Task: estimate the r2SCAN result for NbTa3Ru2 in Amm2, no. 38.
Answer: volume 16.4 Å³ per atom

Task: estimate the PET-MAD-S 1.6 (machine-learned potential) result for CaHfO3 in Imma, no. 74.
Answer: volume 12.8 Å³ per atom

Q: What does LDA give for SrPb3S4 in R-3m, no. 166 (+1% uniaxial strain along [1-100])?
A: The volume is 25.5 Å³ per atom.

Task: estimate the r2SCAN+rVV10+SOC result for cubic CaZrF6.
Answer: volume 19.3 Å³ per atom